compound  system  functional  remark  most stable defect charge state with the Fermi energy at the valence-band maximum of GaN [e]  equilibrium charge state with E_F at the conduction band edge of GaN [e]
an N dangling bond (backed by three Ga) with Se in place of the N near the interface of Si3N4 on the polar faces of GaN  1.0 Å into the GaN from interface 2, the N face, (000-1), of GaN against Si3N4  HSE06  one site in one model; shallow levels aren't counted  2  0.00